First-principles data

PBEsol run on Fr2NbSeICl4 (I4mm) finished: CBM effective mass = 2.08 m_0
PBEsol run on LaLuCu2O2Te2 (P4mm) (remark: doubtful) finished: CBM effective mass = 1.79 m_0
PBEsol run on BeMg3SeTe3 (P3m1, #156) finished: CBM effective mass = 0.20 m_0
optB88-vdW run on Li2Ba2SbBi (P-6m2) finished: CBM effective mass = 0.31 m_0
HSE03+SOC run on ordered CsK0.5Rb0.5Te (P-4m2, #115) finished: CBM effective mass = 0.32 m_0
r2SCAN run on Cs2Na3H5 (C2/m) (remark: doubtful) finished: CBM effective mass = 0.55 m_0
GLLB-SC run on Mg5ZnTe3Se3 (R3, #146) finished: CBM effective mass = 0.22 m_0
HISS run on TiMnRhSi (F-43m) finished: CBM effective mass = 4.18 m_0
AM05 run on Sr2ZnO2Cl2 (C2/m, #12) finished: CBM effective mass = 0.42 m_0
r2SCAN run on ordered Ba0.5Sr0.5AgSb0.5As0.5 (C2/m, #12) (remark: doubtful) finished: CBM effective mass = 0.32 m_0
HISS+SOC run on KIrSe2 (R3m, #160) finished: CBM effective mass = 0.36 m_0
r2SCAN+D3(BJ) run on Pt3S4TeSe (Cm, #8) (remark: doubtful: the gap is so narrow that the bands may be inverted) finished: CBM effective mass = 0.32 m_0
TM run on Pb4SSeTe2 (P3m1) (remark: doubtful) finished: CBM effective mass = 0.58 m_0
r2SCAN run on LiCuGa2Se3S (P1) finished: CBM effective mass = 0.18 m_0
PBEsol run on La3YS8 (P1) finished: CBM effective mass = 0.46 m_0
r2SCAN run on Hg3Se2Te (C2) finished: CBM effective mass = 0.60 m_0
vdW-DF run on NiSe6IBr (P1, #1) finished: CBM effective mass = 1.27 m_0
LDA run on ordered Hf0.5Zr0.5GeO4 (Cmmm, #65) finished: CBM effective mass = 0.37 m_0
r2SCAN run on Li2AgF3 (Immm, #71) finished: CBM effective mass = 0.70 m_0
r2SCAN+D3(BJ)-ATM run on Al5N2As3 (I-4m2, #119) finished: CBM effective mass = 0.35 m_0
r2SCAN run on Na2PtI6 (R-3) finished: CBM effective mass = 1.57 m_0
PBEsol run on BaSr2O3 (P-3m1, #164) finished: CBM effective mass = 0.53 m_0
PBEsol run on ordered Cs1.5K0.5PtH2 (P-4m2, #115) finished: CBM effective mass = 0.67 m_0
SOGGA run on Al3PAsSb (Cm, #8) (remark: doubtful) finished: CBM effective mass = 0.32 m_0
LDA run on Al6PAs3Sb2 (P-4m2, #115) finished: CBM effective mass = 0.17 m_0
r2SCAN run on ordered Cs0.5K0.5AgTe (P-3m1, #164) finished: CBM effective mass = 0.11 m_0
r2SCAN run on Na4AuI2Cl (P2/m) finished: CBM effective mass = 0.38 m_0
N12 run on CaOF (C2/m, #12) finished: CBM effective mass = 1.62 m_0
PBEsol run on CsLaMo2O8 (P-3m1, #164) finished: CBM effective mass = 1.35 m_0
r2SCAN run on SrNbSbO6 (Cm) (remark: doubtful) finished: CBM effective mass = 4.29 m_0
vdW-DF-C09 run on BaSrZnB2O6 (Cm, #8) finished: CBM effective mass = 0.48 m_0
HSE06 run on PbCd4S3Se2 (C2/m, #12) finished: CBM effective mass = 0.26 m_0